When an atomically thin sheet of HfSTe (+1.2% biaxial strain in its plane) is calculated with PET-MAD-S 1.6 (machine-learned potential) (remark: without LO-TO splitting), the highest phonon wavenumber at q = 0 (without LO–TO splitting) is 272 cm-1.
We ran PBEsol on Si2GeC (Cm) (at 4 GPa) and found that its a is 12.45 Å, its lattice parameter b is 3.387 Å, its c-axis length is 6.095 Å, its density ρ is 4.016 g/cm^3, its mean NN distance is 2.018 Å and its minimum first-shell distance around Ge is 2.265 Å.
When rhombohedral LuAgNF (R3m, rhombohedral) is calculated with MS2, the calculated E<sub>gap</sub> is 0.6 eV.
We ran revPBE+D3 on trigonal ordered Cd<sub>0.5</sub>Zn<sub>0.5</sub>O (P3m1, trigonal) and found that its mean atomic volume is 15 Å^3/atom.
When hexagonal WVS₂Te₂ (P6̄m2, #187) (at the lattice parameters of WMoS₂Te₂) is calculated with PBE+D3(BJ), the mean NN distance is 2.550 Å and the mean bond length between the V site and its 6 nearest neighbours is 2.658 Å.
We ran MACE-MPA-0 (machine-learned potential) on orthorhombic Hf<sub>2</sub>Ti<sub>2</sub>TaN<sub>5</sub> (Imm2, orthorhombic) and found that its mean atomic volume is 11 Å^3/atom.
We ran PBEsol on SiGe (Pmma) (-1% biaxial strain in the (010) plane) and found that its mean atomic volume is 21 Å^3/atom.
When TiSiO4 (P2) (+1.6% uniaxial strain along [010]) is calculated with PBEsol, the a is 5.823 Å, the lattice parameter b is 5.416 Å, the c-axis length is 9.214 Å, the density ρ is 2.399 g/cm^3, the mean NN distance is 1.676 Å and the minimum first-shell distance around O is 1.625 Å.
We ran PET-OMat-S (machine-learned potential) on rhombohedral Co<sub>3</sub>Ni<sub>2</sub>Si<sub>10</sub> (R-3m, rhombohedral) (-3% biaxial strain in the (11-20) plane) and found that its mean atomic volume is 12 Å^3/atom.
When tetragonal ordered Hf<sub>0.5</sub>Ti<sub>0.5</sub>N (P4/mmm, tetragonal) (+0.5% biaxial strain in the (100) plane) is calculated with PBEsol, the calculated E<sub>gap</sub> is 0.0 eV.
When trigonal ordered Ga<sub>0.5</sub>Al<sub>0.5</sub>Sb (P3m1, trigonal) is calculated with HSE06@PBE, the calculated E<sub>g</sub>^dir is 0.713 eV.
When Cd2SeTe (R-3m) is calculated with PBE, the density of electronic states g(E) within roughly 0.2 eV on either side of the Fermi level is 0.310 states/eV per atom and the average v<sub>F</sub> is 4.499 10⁵ m/s.